DFT results

Sn3Si2Ge (#44), ε_biax = -1% in the (001) plane | HSE06 | lowest optical phonon frequency at Γ (imaginary shown as negative): 64.66 cm-1
AuAg4 (#71) | MACE-MPA-0 (machine-learned potential) | G_VRH: 26.53 GPa | VRH-averaged elastic modulus E: 72.43 GPa | Poisson's ratio from the Hill-averaged bulk and shear moduli: 0.365 | polycrystalline longitudinal sound velocity: 3.281 km s⁻¹ | aggregate shear-wave velocity V_S: 1.512 km s⁻¹ | Debye temperature Θ_D from the average sound velocity: 193.6 K
W3NbSi2C6 (#156) | r2SCAN | electronic density of states near the Fermi level (within about 0.4 eV): 0.448 states/eV per atom
Nb3TiC2N2 (Pmm2) | PET-OMat-S (machine-learned potential) | formation energy per atom: -0.9 eV per atom
LaAu4In2 (#139) | PBEsol | bulk resistivity at room temperature: 21 uOhm cm
CuGa3Bi2Te2 (#115) | PBEsol (remark: doubtful) | lattice thermal conductivity κ_L along c at 300 K: 5.867 W/m·K
RbKZn2Bi2 (P-3m1) | PBEsol | density ρ: 5.474 g cm⁻³ | mean NN distance: 3.060 Å | lattice parameter a: 4.657 Å | unit-cell parameter c: 10.88 Å | mean Bi-site bond distance (CN = 3): 2.689 Å
ordered AgAuSe0.75S0.25 (#8) | PBEsol | cell volume per atom: 23 Å^3/atom